Na3AsSe4 (I-43m) by PET-OMAD-S (machine-learned potential) -> lowest zone-centre optic mode frequency (negative when imaginary) 60.56 1/cm
ordered Ga0.5Al0.5N (P3m1), under uniaxial strain of -2.25% in the [0001] direction, other dimensions fixed by PBE -> lowest zone-centre optic mode frequency (negative when imaginary) 183.3 1/cm
HfSe2 (P21/c) by PET-MAD-S 1.6 (machine-learned potential) -> lowest zone-centre optic mode frequency (negative when imaginary) 37.60 1/cm
HfSi (Cmmm) by r2SCAN -> lowest zone-centre optic mode frequency (negative when imaginary) 93.89 1/cm